Computed values

When La-doped polar orthorhombic Hf0.75Zr0.25O2 (Pca2₁) with La on 6.25% of cation sites and charge-compensating vacancies on 1.56% of O sites (stress-free, one Hf23Zr7La2O63 SQS, homogeneous ferroelectric reversal, oxygen shifting across the cation planes via the Pbcm phase) is calculated with PBEsol (remark: the same calculation in r2SCAN+rVV10 missed its lab check; real films switch at far lower fields), the intrinsic coercive field from max. dE/dP along the path, forward switching is 17.8 MV/cm and the E_c,int from the path's maximum slope, backward direction is 17.2 MV/cm.
When the recoil ejection of H from the surface of initially clean asymmetric-dimer Si(100)-p(2×2) with HF added to a coverage of 3.4 × 10¹⁴ cm⁻² (individual trajectory of hydrogen recoiling perpendicularly outward from 0.08 Å below the slab's highest atom, initial kinetic energy 3.698 eV, 1 H–Si bond to the surface, 0 K, 1.18 nm² cell) is calculated with r2SCAN molecular dynamics, the maximum force opposing ejection of the H atom is 2.96 eV/Å, the hydrogen height increase Δh at peak force is 0.62 Å, the zenith angle of the direction of travel as the ejected H clears the surface is 28 degrees, the parallel kinetic energy E_∥ of H on clearing the surface is 0.05 eV, the instantaneous kinetic energy of the substrate atoms as the H breaks clear is 0.03 eV and the maximum substrate atom displacement at the moment of H escape is 0.07 Å.
We ran RPBE on rescaled rev-vdW-DF2 geometries on Sc-terminated ScSi(010) with one Sc atom in the surface plane replaced by Ni (b > a > c) (remark: the same calculation in rev-vdW-DF2 missed its lab check on pure metals) and found that its energy change on replacing one Sc with Ni (solid Sc and ferromagnetic solid Ni reservoirs) is 1.28 eV and its seg. energy (ref. like site at depth 4.8 Å, negative favors this site) is -0.85 eV.
We ran r2SCAN ΔSCF on r2SCAN+rVV10 geometries on an O atom (bonded to H and C, and to Zr of the surface; donating an H bond to O) of intact adsorbed CF3COOH on hydroxylated m-ZrO2(-111) slab with 4.5 bridge-bonded OH per nm² of surface (surface coverage 0.75 nm⁻²) (remark: its lab check passed, but had no case like this; at best metastable, as a reacted form is lower; a bond of the surface opens) and found that its O 1s core ionization energy (relative to the vacuum level of the surface with no adsorbate, calibrated using one experimental peak) is 537.30 eV, its O 1s CLS relative to the substrate component is 2.64 eV, its initial-state component of the O 1s binding energy shift with respect to the substrate line is 1.27 eV and its final-state (screening) contribution to the O 1s binding energy shift from the substrate line is 1.37 eV.
When interstitial O atom in the vicinity of the a-HfO2/a-In3GaZn2O8 interface (1.4 Å into amorphous HfO2 from interface 2, bonded to 2 Hf + 1 O at charge 0 and to 2 Hf + 1 Zn at charge -2) is calculated with HSE06 (remark: one site in one model; the defect moves or rebonds away from this site; not converged with the cell's size; this method missed its lab check; includes rebonding), the mass-weighted structural difference between the equilibrium geometries in charge states 0 and -2 is 23.9 amu^½ Å.
We ran PBE0-D3(BJ) on r2SCAN+rVV10 geometries on the reaction La-O + H2O → La-OH + H-O of one molecule with one La-O bond in amorphous phase of La2O3 (at the bond with the most stable TS found) (remark: barely checked against measurements; a learned potential made the glass; probably about 0.2 eV too low, to judge by coupled cluster on molecules; the search is unsure in glasses with a metal; the molecule may have easier ways to react; the attacked bond doesn't fully break) and found that its E_TS − E(lowest state of the molecule beside the bond) is 0.05 eV.
We ran TASK on a missing O atom near the interface of noncrystalline SiO2 with the β-Ga2O3(-201) surface (1.0 Å deep, β-Ga2O3 side of interface 1) (remark: one site in one model; a metastable level in HSE06; the same calculation in HSE06 missed its lab check) and found that its (+2/+1) CTL referenced to the VBM of β-Ga2O3 is 1.73 eV and its (+1/0) CTL referenced to the VBM of β-Ga2O3 is 1.53 eV.
When a 4-atom Re cluster on bare TaC(100) (lowest flat-lying form) is calculated with r2SCAN+rVV10, the r_min(Re-Re) within the cluster is 2.43 Å, the minimum distance to surface C atoms is 1.99 Å, the cluster net charge from Bader analysis is -0.11 e, the Σm_Hirshfeld over the cluster atoms (spin only) is 2.8 Bohr magnetons and the cluster–support adhesion energy, E_adh (gas-phase cluster fixed in the adsorbed geometry as reference, positive for binding) is 13.91 eV.
We ran HSE06+D3(BJ)//r2SCAN+rVV10 on a 2-atom Re cluster on monolayer h-BN (lowest form found, unreacted with the surface) (remark: the same calculation in r2SCAN+rVV10 missed its lab check) and found that its E_b = [n E_adatom/slab − E_cluster/slab − (n − 1) E_slab]/n is 1.31 eV, its E_detach (one atom to an isolated adatom) is 2.63 eV and its average binding energy per atom of the supported cluster, free-atom reference (positive = bound) is 1.66 eV.
We ran LDA on tetragonal P42/nmc HfO2 with Al and Mo substituting 6.25% and 3.12% of the cations, respectively (no applied stress, one SQS realization with cell contents Hf29Al2MoO64) (remark: the same calculation in r2SCAN+rVV10 missed its lab check; the tetragonal cell is distorted, and is tetragonal only on average) and found that its total energy difference with respect to the polar Pca2_1 polymorph is 20.1 meV per formula unit.
When the aqueous cleavage of the Si-B bond of SiH2(OH)-BH3⁻ (a cluster model of boron-doped silicon) by HF with H3O⁺ (3 additional explicit water molecules, 1 M preassociated etchant, direct pathway without adduct formation) is calculated with B3LYP-D4/C-PCM (remark: this method missed its lab check), the free energy difference at 25 °C between the two points that fix the ωB97M-V barrier (upper minus lower) is 51.4 kJ mol⁻¹.
When the band of the bend of OH bonded to Hf (mixed with the torsion of OH bonded to Si; one mode per cell) at the reacting site after the step O-HfCl3* + H2O → O-HfCl2(OH)* + HCl (earlier: HfCl4 binds at O-H and loses Cl as HCl) on hydroxylated (101) face of α-cristobalite SiO2 with 4.9 OH nm⁻² present as single silanols (cell area 1.6 nm²) is calculated with r2SCAN+rVV10 (remark: not checked against measurements; the product may have lower forms; less sure, as it couples to atoms that were held), the infrared intensity per cell for polarization perpendicular to the surface is 23 km/mol.
We ran ωB97X-D3(BJ) on the homogeneous gas reaction in which Ga(CH3)3 and SiCl(CH3)3 swap ligands to yield Ga(CH3)2Cl and Si(CH3)4 and found that its singlet TS entropy relative to isolated reactants (T = 298 K, p = 1 bar) is -188.7 J/(mol K) and its ZPE contribution to ΔH‡ relative to the separated reactants on the singlet surface is 9.4 kJ mol⁻¹.
When Ir interstitial in a-La2O3 (q = +1, cell-to-cell mean) is calculated with HSE06 on r2SCAN geometries (remark: not checked against measurements; a learned potential made the glass; the glass settles at the lowest site, which raises the barrier), the energy barrier to migrate 10 Å from the most stable site is 4.13 eV.
We ran harmonic transition-state theory on optB88-vdW//rev-vdW-DF2 on the reaction Ru(hfac)2(CO)2* → Ru(CF3C(O)CC(CF3)O)(hfac)(CO)2* + H* on Ru(0001) precovered with 3.8 NH per nm² (1.59 nm² cell, hfac: hexafluoroacetylacetonate) (remark: the same calculation in rev-vdW-DF2 missed its lab check on clean surfaces' barriers; any barrier to entering the layer is left out; may be too fast, as any rise to the separated fragments isn't counted) and found that its decadic logarithm of the reactive sticking coefficient at 300 °C in the absence of blocking by the layer is 0.0.
When Si-N bond scission by aqueous HF in SiF3-N(SiH3)2 (a model cluster for Si3N4) (associative pathway, 6 additional explicit waters, etchant concentration 1 mol/L) is calculated with ωB97M-V/C-PCM//B3LYP-D4 (remark: this method missed its lab check; the change with temperature is unreliable; ωB97M-V's Si-N barriers are far below those from measured etch rates), the log10 of the Eyring rate constant per bond (s⁻¹) at 80 °C and 1 M etchant is 5.8.